Computed values

* orthorhombic SrSnO3 [Imma], biaxially strained by +1.5% in the (001) plane, cell otherwise fixed: rigid-ion Morse (force field) strain energy Es 6.299 meV atom⁻¹, average of the two in-plane principal stresses (tension taken as positive) 4.868 GPa
* rhombohedral Sc4AlN5 [R-3m], biaxially strained by +2.4% in the (0001) plane, cell otherwise fixed: PBEsol strain energy Es 19.90 meV atom⁻¹, average of the two in-plane principal stresses (tension taken as positive) 12.10 GPa
* monoclinic Hf2ZrTiS8 [P2/m], +4.5% strain applied along the [010] axis: PBE+D3(BJ) strain energy Es 16.40 meV atom⁻¹, σ_uniaxial (tensile > 0) 5.419 GPa
* monoclinic GeSiN2O [Cm], (100) in-plane biaxial strain of -0.75%: PET-MAD-S 1.6 (machine-learned potential) strain energy Es 1.403 meV atom⁻¹, average of the two in-plane principal stresses (tension taken as positive) -2.360 GPa
* NbMo3S8 [P-6m2], +3% biaxial strain in the (0001) plane, other dimensions held: PBE+D3(BJ) strain energy Es 24.29 meV atom⁻¹, average of the two in-plane principal stresses (tension taken as positive) 7.301 GPa
* tetragonal GeSi4C5 [I-4m2], (001) in-plane biaxial strain of +2.4%: GFN1-xTB (tight binding) strain energy Es 13.42 meV atom⁻¹, average of the two in-plane principal stresses (tension taken as positive) 7.655 GPa
* tetragonal BaTiO3, (001) in-plane biaxial strain of +1%: rigid-ion Morse (force field) (remark: doubtful) strain energy Es 1.594 meV atom⁻¹, average of the two in-plane principal stresses (tension taken as positive) 1.982 GPa
* Fe3CoPd4Ni4 [Pmm2], +1.6% biaxial strain in the (001) plane: EAM (force field) strain energy Es 2.299 meV atom⁻¹, average of the two in-plane principal stresses (tension taken as positive) 1.706 GPa
* trigonal PbGe2C [P3m1], (0001) in-plane biaxial strain of -3%: rev-vdW-DF2 (remark: doubtful) strain energy Es 24.96 meV atom⁻¹
* In2SeS [R3m], +0.75% uniaxial strain along [0001]: LDA strain energy Es 0.003 meV atom⁻¹, σ_uniaxial (tensile > 0) 0.238 GPa
* monoclinic Pt3NiGeSi3 [Pm], (001) in-plane biaxial strain of -0.8%: MACE-MPA-0 (machine-learned potential) strain energy Es 1.372 meV atom⁻¹, average of the two in-plane principal stresses (tension taken as positive) -1.854 GPa
* orthorhombic Sn2GeSi [Pmm2], (001) in-plane biaxial strain of +1%: LDA strain energy Es 1.571 meV atom⁻¹, average of the two in-plane principal stresses (tension taken as positive) 0.917 GPa
* Sb2SeTe2, sheet, biaxial in-plane strain ε = +0.5%: revPBE strain energy Es 0.145 meV atom⁻¹, average in-plane stress σ2D (+ tensile, − compressive) 0.364 N/m
* O3-NaRhO2 [R-3m], (0001) in-plane biaxial strain of +3%: PBEsol strain energy Es 17.60 meV atom⁻¹, average of the two in-plane principal stresses (tension taken as positive) 8.853 GPa, hole eff. mass (directional harmonic avg.) 8.967 mₑ
* monoclinic CdHgZn2S4 [Cm], biaxially strained by -3.6% in the (010) plane, cell otherwise fixed: PET-OMat-S+D3(BJ) (machine-learned potential) strain energy Es 29.44 meV atom⁻¹, average of the two in-plane principal stresses (tension taken as positive) -6.242 GPa
* MoAl2 [P4/mmm], +0.75% biaxial strain in the (001) plane: PET-OMat-S (machine-learned potential) strain energy Es 1.335 meV atom⁻¹, average of the two in-plane principal stresses (tension taken as positive) 1.461 GPa
* V2O5, sheet, uniaxially strained by -1.5% along a shortest lattice vector: r2SCAN strain energy Es 1.141 meV atom⁻¹, uniaxial stress (tension positive) -0.839 N/m
* orthorhombic BaSrHfTiO6 [Pmmm], (100) in-plane biaxial strain of -1%: PBEsol strain energy Es 3.247 meV atom⁻¹, average of the two in-plane principal stresses (tension taken as positive) -4.115 GPa
* TaNb2MoCo8 [R3m], +2% biaxial strain in the (0001) plane: MACE-MPA-0 (machine-learned potential) strain energy Es 10.46 meV atom⁻¹, average of the two in-plane principal stresses (tension taken as positive) 6.508 GPa
* trigonal Hf3ZrNb2N6 [P3m1], biaxially strained by -3% in the (0001) plane, cell otherwise fixed: PET-MAD-S 1.6 (machine-learned potential) strain energy Es 33.94 meV atom⁻¹, average of the two in-plane principal stresses (tension taken as positive) -16.85 GPa
* tetragonal ZrOS [P4/nmm], +3% axial strain along [110] at fixed cross-section: MACE-MPA-0 (machine-learned potential) strain energy Es 9.270 meV atom⁻¹, σ_uniaxial (tensile > 0) 6.766 GPa
* TaWC2 [C2/m], +1.5% shear strain between [001] and [010]: MACE-MPA-0 (machine-learned potential) strain energy Es 0.947 meV atom⁻¹, τ 1.873 GPa
* tetragonal ZrTiO4 [I-4m2], +3% axial strain along [001] at fixed cross-section: CHGNet 0.3.0 (machine-learned potential) strain energy Es 6.253 meV atom⁻¹, σ_uniaxial (tensile > 0) 5.158 GPa
* tetragonal Zr2GeSiS2 [P-4m2], (001) in-plane biaxial strain of -0.8%: LAK strain energy Es 2.303 meV atom⁻¹, average of the two in-plane principal stresses (tension taken as positive) -2.271 GPa
* white tin (Sn), -1.6% strain applied along the [110] axis: GFN1-xTB (tight binding) strain energy Es 1.342 meV atom⁻¹, σ_uniaxial (tensile > 0) -1.232 GPa
* monoclinic GeSi5N8 [Pm], (010) in-plane biaxial strain of -0.8%: LDA strain energy Es 2.396 meV atom⁻¹, average of the two in-plane principal stresses (tension taken as positive) -4.397 GPa
* BiSbSe3, sheet, uniaxially strained by +2% along a shortest lattice vector: LDA strain energy Es 2.377 meV atom⁻¹, uniaxial stress (tension positive) 1.300 N/m
* monoclinic ZrTiCo2Si4 [Pm], (100) in-plane biaxial strain of +1%: CHGNet 0.3.0 (machine-learned potential) strain energy Es 1.185 meV atom⁻¹, average of the two in-plane principal stresses (tension taken as positive) 1.149 GPa
* rhombohedral CdSnO3 [R32], (11-20) in-plane biaxial strain of +1.5%: MACE-MPA-0+D3(BJ) (machine-learned potential) strain energy Es 3.348 meV atom⁻¹, average of the two in-plane principal stresses (tension taken as positive) 2.686 GPa
* Mn3Fe3Ni4 [P4/mmm], +1.2% uniaxial strain along [110]: PET-OMat-S (machine-learned potential) strain energy Es 0.463 meV atom⁻¹, σ_uniaxial (tensile > 0) 1.185 GPa
* Pb2SnTiO6 [R3m], -1% biaxial strain in the (0001) plane: PBE strain energy Es 2.667 meV atom⁻¹, average of the two in-plane principal stresses (tension taken as positive) -2.902 GPa
* Sb2Te3, sheet, biaxial in-plane strain ε = +1.5%: PBE strain energy Es 2.818 meV atom⁻¹, average in-plane stress σ2D (+ tensile, − compressive) 1.054 N/m